{"compound": "amorphous InGaZnO4 with 6.9 OH/nm²", "system": "reaction O-ZrCl3* + H2O → O-ZrCl2(OH)* + HCl (co-reactant's ligand exchange; following O-H* + ZrCl4 → O-ZrCl3* + HCl; the grafted Zr is bonded to one O and one OH of the surface), 1.16 nm² cell", "method": "r²SCAN+rVV10", "remark": "one patch of a glass that a learned potential made; other bonds change too; the reference surface relaxed to a lower form", "length of the newly formed Zr-O bond in the product [angstrom]": 1.92}
{"compound": "acetylacetone (enol) adsorbed on Ge(100)-(2×1), with one Cl on each dimer atom", "system": "coverage 0.78 per nm², intact", "method": "HSE06-D3//r²SCAN+rVV10", "remark": "not checked against measurements", "binding energy to the surface (negative if bound) [eV]": -0.40}
{"compound": "TiN (100), bare", "system": "reaction WF6 → WF5* + F* at a full inhibitor layer of acetylacetone (enol) (bound by Hacac → C5H7O2* + ½ H2; 3.4 per nm²), less one molecule per cell,, 1.78 nm² cell", "method": "r²SCAN+rVV10", "remark": "not checked against measurements; the top may be a constrained point on the way into the layer", "transition-state energy referenced to the reactants at infinite separation [eV]": -1.02, "increase in TS energy caused by the inhibitor, relative to the uninhibited surface, each at its best site [eV]": 2.10}
{"compound": "the aqueous cleavage of the Si-H bond of Si(GeH3)3-H (a cluster model of SiGe) by HF2⁻", "system": "3 further explicit waters, etchant at 1 mol/L, associative path", "method": "ωB97M-V/SMD//B3LYP-D4", "remark": "this method missed its lab check", "ΔG‡ component at 25 °C from the electronic energy in vacuum [kJ/mol]": -29.6, "ΔΔG‡_solv (continuum model, 25 °C) [kJ/mol]": 64.8, "ΔZPE‡ at 25 °C [kJ/mol]": 0.0, "finite-temperature enthalpy correction to the Gibbs free energy barrier (without ZPVE) at 25 °C [kJ/mol]": 2.2, "−TΔ‡S (25 °C) [kJ/mol]": 52.5}
{"compound": "isolated Ir atom on defective free-standing ML 1H-NbS2 (one V_S, upper S sublayer)", "system": "at the transition state for passing through", "method": "rev-vdW-DF2", "energy cost of deforming the sheet [eV]": 2.81}
{"compound": "RuH(PF3)2* ⟶ RuH(PF3)* + PF3* dissociation on the mixed Ru/Si-terminated (110) facet of RuSi (CsCl type)", "method": "harmonic transition-state theory on RPBE//rev-vdW-DF2", "log10 of the forward rate coefficient in s⁻¹ at 200 °C": 0.4, "log10 of the forward rate coefficient in s⁻¹ at 300 °C": 2.6, "log10 of the forward rate coefficient in s⁻¹ at 400 °C": 4.1, "log10 of the reverse reaction rate per site in s⁻¹ at unit coverages and 300 °C": 3.2}
{"compound": "SiH3OC(CH3)(CHC(CH3)(O)) adsorbed on Co/Si-terminated CoSi(100)", "method": "rev-vdW-DF2", "remark": "this method missed its lab check on binding energies; a lower, chelated state may have been missed", "adsorption free energy in the harmonic approximation at 200 °C and 10 Pa [eV]": -1.38, "adsorption free energy in the harmonic approximation at 300 °C and 10 Pa [eV]": -1.05, "adsorption free energy in the harmonic approximation at 400 °C and 10 Pa [eV]": -0.73}
{"compound": "process e⁻ + Ta(OH)4 → Ta(OH)3 + OH⁻ (dissociative attachment, gas phase)", "method": "ωB97M-V//ωB97X-D3(BJ)", "remark": "not checked against measurements", "thermodynamic energy threshold E_thr at 0 K [eV]": 2.66}
{"compound": "unsupported (101) nanosheet comprising 8 cationic layers of orthorhombic Pca21-Hf0.5Zr0.5O2", "system": "polar axis c, Hf and Zr in alternate planes, at +1.5% biaxial strain, bare", "method": "r²SCAN+rVV10", "remark": "not checked against measurements; it may have no barrier to the lower form; only metastable", "cation interlayer distance d_1,2, counted from the positive polar face [angstrom]": 1.291, "cation interlayer distance d_2,3, counted from the positive polar face [angstrom]": 2.071, "cation interlayer distance d_3,4, counted from the positive polar face [angstrom]": 1.658, "cation interlayer distance d_4,5, counted from the positive polar face [angstrom]": 1.820, "cation interlayer distance d_5,6, counted from the positive polar face [angstrom]": 1.815, "cation interlayer distance d_6,7, counted from the positive polar face [angstrom]": 1.914}
{"compound": "adsorbed layer of OH on Si-terminated NbSi2(10-12)", "system": "1.53 nm² cell", "method": "optB88-vdW//rev-vdW-DF2", "remark": "not checked against measurements; the surface itself rearranges; at best metastable in rev-vdW-DF2; may be far too high, as forms that rebuild the surface were set aside", "mean energy of formation per adsorbate from H2O(g) and H2(g) at 19.6 per nm² [eV]": -0.96}
{"compound": "IrO2", "space_group": "P4_2/mnm", "system": "copper diffusing by the vacancy mechanism, on Ir's site, paired with a vacancy of Ir", "method": "PBEsol on r²SCAN geometries", "remark": "not checked against measurements; a structure wasn't relaxed in its final electronic state; activation energies built on it missed their lab check", "energy barrier for migration parallel to [001] [eV]": 4.53, "upper bound on the 3D migration barrier [eV]": 4.64, "energy of the highest solute–vacancy exchange transition state above the lowest-energy solute–vacancy pair [eV]": 1.99}
{"compound": "reactant complex of the gas-phase insertion Ni(tmeda)Cl2 + SiH2 → Ni(SiH2Cl)(tmeda)Cl", "system": "triplet; tmeda: tetramethylethylenediamine", "method": "r²SCAN-D4//ωB97X-D3(BJ)", "remark": "not checked against measurements", "relative enthalpy ΔH at 298 K (isolated reactants taken as zero) [kJ/mol]": -137.0}